DFT results

Q: What does EAM (force field) give for TaMoFe4 (No. 164)?
A: The C44 is 77.95 GPa, the Voigt-Reuss-Hill Poisson ratio ν_VRH is 0.321, the isotropic aggregate V_P is 5.615 km/s, the aggregate shear-wave velocity V_S is 2.883 km/s and the Debye temperature from elastic wave velocities is 408.0 K.

Q: What does r²SCAN+SOC give for TiTa4Nb5(101) surface (No. 123) (9.6 Å thick)?
A: The calculated band gap E_g is 0.00 eV.

Task: estimate the WC result for SrPtH4(001) surface (No. 71) (3.5 Å thick).
Answer: conduction band minimum below the vacuum level 4.14 eV

Task: estimate the WC result for NbVB (I4/mmm).
Answer: DOS within ~0.2 eV of E_F 0.473 states/eV per atom

Q: What does MACE-MPA-0 (machine-learned potential) give for Ca2IrGaO6 (No. 12)?
A: The G_Hill is 44.91 GPa, the VRH Young's modulus is 122.4 GPa, the largest normal-mode wavenumber at the simulation cell's Brillouin-zone center is 673.2 cm^-1, the Voigt-Reuss-Hill Poisson ratio ν_VRH is 0.362, the isotropic aggregate V_P is 5.790 km/s and the aggregate shear-wave velocity V_S is 2.689 km/s.

Q: What does r2SCAN give for a neutral Ni-on-Pt antisite (site 1 of 2) in FePt3Ni12 (I4/mmm) (32-atom cell, from the pure elements)?
A: The E_f is 0.58 eV.

Q: What does PBEsol give for a W_{Zr} center in ZrPdAg (No. 129) (on 1 of 8 sublattice sites)?
A: The DOS within ~0.4 eV of E_F is 0.500 states/eV per atom.

Q: What does r2SCAN give for a Cs_{Ag}⁰ center in Cs2AgAs (No. 63) (32-atom supercell, referenced to the pure elements)?
A: The E_f is 1.48 eV.

Task: estimate the r²SCAN+rVV10 result for Ni2HfGe2(100) surface (No. 129) (7.5 Å thick).
Answer: WF 4.42 eV

Q: What does HSE06 give for a neutral Al vacancy in SrAl2As2 (P63/mmc) (40-atom cell) (remark: doubtful)?
A: The total magnetization of the cell is 0.500 Bohr magnetons and the maximum spin magnetic moment on a single atom is 0.020 Bohr magnetons.

Task: estimate the HSE06 result for a Se_{Sb} center (site 3 of 4) in CdAl4Sb4S (No. 160) (on 1 of 16 sublattice sites) (remark: doubtful).
Answer: calculated largest gap near E_F 0.905 eV, total magnetization of the cell 0.000 Bohr magnetons and maximum spin magnetic moment on a single atom 0.000 Bohr magnetons

Task: estimate the LDA result for K4In4As3P (No. 1) (remark: doubtful: it includes the strain energy of another functional's geometry).
Answer: mixing energy relative to KInP and KInAs in the C2/m structure 1.139 meV per atom

Task: estimate the LDA result for Zr2Co2Sn (No. 65).
Answer: DOS within ~0.2 eV of E_F 0.971 states/eV per atom

Task: estimate the PBEsol result for YbMgGe(100) surface (No. 62) (10.8 Å thick).
Answer: DOS within ~0.2 eV of E_F 2.938 states/eV per atom

Q: What does LDA give for AlNi3Te4Br4 (P1) (remark: doubtful: it includes the strain energy of another functional's geometry)?
A: The mixing energy relative to NiTeBr and AlTeBr in the C2/m structure is 5.753 meV per atom.

Task: estimate the PBEsol result for Y2ZrN3 (P-3m1).
Answer: average volume per atom 13.3 A^3/atom

Q: What does MACE-MPA-0 (machine-learned potential) give for W2CoPt (I4/mmm)?
A: The incompressibility is 302 GPa.

Q: What does MACE-MPA-0 (machine-learned potential) give for Zr3Ti2Ir3 (P63/mcm)?
A: The incompressibility is 144 GPa.

Task: estimate the TASK result for CuHfNS(11-20) surface (No. 166) (9.0 Å thick).
Answer: calculated band gap E_g 1.55 eV

Q: What does r2SCAN give for Ba2PbSc4O9 (No. 166) (remark: doubtful: the cell and its end members may not have kept one structure)?
A: The mixing energy relative to Ba3Sc4O9 and Pb3Sc4O9 in the R-3m structure is 29.12 meV per atom.

Q: What does PBEsol give for the (100) surface of Pb2SeTe (P4/nmm) (8.9 Å film)?
A: The conduction band minimum below the vacuum level is 3.89 eV.

Q: What does r2SCAN give for SrCaPt2Al6 (Amm2)?
A: The average distance between Ca and its 16 nearest neighbours is 3.378 Å.

Task: estimate the MACE-MPA-0 (machine-learned potential) result for Hf3NiGe2 (No. 62) (remark: without LO-TO splitting).
Answer: highest-frequency Γ mode without LO–TO splitting 265 cm^-1

Task: estimate the r2SCAN result for Sb3As (No. 166).
Answer: density 6.189 g/cm^3, mean nearest-neighbour distance 2.734 Å, unit-cell parameter a 8.431 Å, c-axis length 11.51 Å and average distance between As and its 6 nearest neighbours 3.124 Å

Task: estimate the PBEsol result for Pt substituting for W in WGe2 (I4/mmm) (1 in 9).
Answer: DOS within ~0.4 eV of E_F 0.285 states/eV per atom

Q: What does PBEsol+DMFT give for a V_{O}⁰ center (2-fold site) in K3Mn2O8 (No. 166) (26-atom supercell)?
A: The largest paramagnetic-state d-shell local moment at long times is 2.756 Bohr magnetons and the maximum instantaneous local moment of a d shell is 3.027 Bohr magnetons.

Q: What does PBEsol give for a H_{i}⁰ center in SrAg4In8 (No. 12) (26-atom supercell, referenced to the pure elements)?
A: The E_f is 0.61 eV.

Task: estimate the r²SCAN+D3(BJ) result for a V_{H}⁰ center in H4NI (No. 129) (48-atom supercell).
Answer: total magnetization of the cell 1 Bohr magnetons and maximum spin magnetic moment on a single atom 0.376 Bohr magnetons

Q: What does PBEsol give for Ta2W4Mo (No. 8)?
A: The incompressibility is 284 GPa.

Q: What does HISS+SOC give for the (100) surface of In2AlAs2Sb (I-4m2) (10.8 Å film)?
A: The ionization potential is 5.19 eV.

Task: estimate the HSE06 result for Ba4Sr2O5N (No. 15) (dopants far apart) (remark: doubtful).
Answer: calculated largest gap near E_F 2.376 eV

Task: estimate the r2SCAN result for LaAuZn2In (I-4m2).
Answer: unit-cell parameter a 4.412 Å and c-axis length 11.01 Å